Computed values

compound, symmetry, case, theory, calculated minimum direct band gap [eV]
B1 Cd1 H5, C2/c, constrained to the ZnBH5 lattice, B3PW91, 4.450